First-principles data

optB88-vdW//rev-vdW-DF2 predicts that the reaction RhCl(PF3)2* → RhCl(PF3)* + PF3* on Rh(211) precovered with 11.2 B per nm² (1.78 nm² cell) (remark: the same calculation in rev-vdW-DF2 missed its lab check on clean surfaces' barriers; the surface itself rearranges) has an energy of the transition state relative to the gas-phase reactant of -3.93 eV.
r2SCAN+rVV10//rev-vdW-DF2 predicts that the reaction AlI3* → AlI2* + I* on Al/Sc-terminated Al3Sc(111) precovered with 2.5 (MeCp) per nm² (surface cell area 2.03 nm²) (remark: the same calculation in rev-vdW-DF2 missed its lab check on clean surfaces' barriers; the surface itself rearranges; may include a further rebuilding of the surface) has an energy of the transition state relative to the gas-phase reactant of -1.58 eV.
r2SCAN+rVV10//rev-vdW-DF2 gives (CH3)3CNH2* → (CH3)3CNH* + H* on Mo(110) precovered with 5.3 I/nm² (surface cell area 1.12 nm²) (remark: the same calculation in rev-vdW-DF2 missed its lab check on clean surfaces' barriers; the layer rearranges into a higher form than its reference, and a lower one may exist; any barrier to entering the layer is left out) an energy of the transition state relative to the gas-phase reactant of 0.14 eV.
optB88-vdW//rev-vdW-DF2 predicts that the reaction Ni(CH2CHCH2)2* → Ni(CH2CHCH2)(CH2CCH2)* + H* on Ni-terminated δ-Ni2Si(100) (axes b < a < c) precovered with 2.9 N(CH3)2 per nm² (surface cell area 1.05 nm²) (remark: the same calculation in rev-vdW-DF2 missed its lab check on clean surfaces' barriers; the layer rearranges into a higher form than its reference, and a lower one may exist) has an energy of the transition state relative to the gas-phase reactant of -0.39 eV.
r2SCAN+rVV10//rev-vdW-DF2 gives Cl-precovered Ru(0001) (6.9 × 10¹⁴ Cl cm⁻²): H2* → 2 H* (surface cell area 1.02 nm²) (remark: the same calculation in rev-vdW-DF2 missed its lab check on clean surfaces' barriers; any barrier to entering the layer is left out; the top lies below the separated reactants or products) an energy of the transition state relative to the gas-phase reactant of -0.11 eV.
RPBE//rev-vdW-DF2 gives Si3H8* splitting into SiH3SiH2* and SiH3* on the (111) facet of C54-TiSi2, Si-terminated, with 5.9 I per nm² preadsorbed (surface cell area 1.36 nm²) (remark: the layer has a lower arrangement that the search missed; the layer rearranges into a higher form than its reference, and a lower one may exist) an energy of the transition state relative to the gas-phase reactant of 2.43 eV.
RPBE//rev-vdW-DF2 gives the formation of CHOH* and O* from HCOOH* on the Ir(111) slab with EtCp preadsorbed at a surface density of 1.9 nm⁻² (surface cell area 1.61 nm²) (remark: any barrier to entering the layer is left out) an energy of the transition state relative to the gas-phase reactant of 1.57 eV.
rev-vdW-DF2 predicts that the reaction CoCp(CO)2* → Co(cyclo[CCHCHCHCH])(CO)2* + H* on Co/Si-terminated CoSi(100) precovered with 2.6 N(CH3)2 per nm² (surface cell area 1.56 nm²) (remark: this method missed its lab check on clean surfaces' barriers) has an energy of the transition state relative to the gas-phase reactant of -1.60 eV and an energy of the transition state less that on the clean surface, both relative to the gas of 0.50 eV.
r2SCAN+rVV10//rev-vdW-DF2 predicts that the reaction Ni(iPr-dad)2* → Ni(iPr-dad)* + iPr-dad* on Al/Ni-terminated NiAl(110) precovered with 1.8 CH3CH(CH2)CH3 per nm² (1.64 nm² cell, iPr-dad: 1,4-diisopropyl-1,4-diazabutadiene) (remark: the same calculation in rev-vdW-DF2 missed its lab check on clean surfaces' barriers; any barrier to entering the layer is left out; DFT didn't follow the whole path) has an energy of the transition state relative to the gas-phase reactant of -0.63 eV.
optB88-vdW//rev-vdW-DF2 gives the reaction SiH2Cl2* → SiH2Cl* + Cl* on Si-terminated NiSi2(111) precovered with 1.7 PF3 per nm² (1.15 nm² cell) (remark: the same calculation in rev-vdW-DF2 missed its lab check on clean surfaces' barriers; any barrier to entering the layer is left out; only an estimate, as no saddle converged) an energy of the transition state relative to the gas-phase reactant of -0.02 eV.
optB88-vdW//rev-vdW-DF2 predicts that decomposition of SiH3N(CH3)2* to N(CH3)2* + SiH3* on t-MoSi2(112) with Si termination and a precoverage of 1.8 C6H6/nm² (surface cell area 1.65 nm²) (remark: the same calculation in rev-vdW-DF2 missed its lab check on clean surfaces' barriers; the barrier may be too high, as the path starts above the reactants' lowest state; the surface itself rearranges; any barrier to entering the layer is left out) has an energy of the transition state relative to the gas-phase reactant of 0.29 eV.
rev-vdW-DF2 gives the reaction HI* → H* + I* on Al/Ir-terminated IrAl(110) precovered with 4.9 I per nm² (1.02 nm² cell) (remark: this method missed its lab check on clean surfaces' barriers; any barrier to entering the layer is left out) an energy of the transition state relative to the gas-phase reactant of -0.41 eV.